formula & case & method & remark & enthalpy change from the free reactants at 298 K [kJ/mol] \\
\hline
reactant complex of the gas-phase oxidative addition Ru(tmm)(CO)2 + Si2H6 → Ru(SiH3)2(tmm)(CO)2 & singlet; tmm: trimethylenemethane & PW6B95-D3(BJ)//ωB97X-D3(BJ) & not checked against measurements & -109.7 \\
reactant complex (RC) of HfCl4(g) + Si(OH)2(OSiH3)2(g) → Hf(OSi(OH)(OSiH3)2)Cl3(g) + HCl(g) & singlet; second reactant: a molecular model of a geminal silanol; surface modeled: silica & PBE0-D3(BJ)//ωB97X-D3(BJ) & not checked against measurements & -78.9 \\
reactant complex of the gas-phase oxidative addition Ir(EtCp) + NH3 → IrH(EtCp)(NH2) & total spin 1 & PW6B95-D3(BJ)//ωB97X-D3(BJ) & not checked against measurements; strong spin-orbit coupling is left out & -149.1 \\
the reactant complex of the gas-phase ligand exchange NbBr5 + AlI3 → NbBr4I + AlBrI2 & singlet & ωB97M-V//ωB97X-D3(BJ) & not checked against measurements & -52.5 \\
pre-reactive complex for the oxidative addition reaction Mo(CO)5 + H2O → MoH(OH)(CO)5 in the gas phase & spin multiplicity 1 & PW6B95-D3(BJ)//ωB97X-D3(BJ) & not checked against measurements & -72.8 \\
the reactant complex of the gas-phase oxidative addition PtCl2(CO) + CH4 → PtH(CH3)Cl2(CO) & singlet & PW6B95-D3(BJ)//ωB97X-D3(BJ) & not checked against measurements & -45.0 \\
reactant complex (RC) for the abstraction ZnCl2(g) + SiCl3(g) → ZnCl(g) + SiCl4(g) & doublet state & ωB97M-V//ωB97X-D3(BJ) & not checked against measurements & -21.9 \\
encounter complex for gas-phase conversion of VOCl3 and Al(CH3)3 into VO(CH3)Cl2 and Al(CH3)2Cl by ligand exchange & spin multiplicity 1 & r²SCAN-D4//ωB97X-D3(BJ) & not checked against measurements & -41.3 \\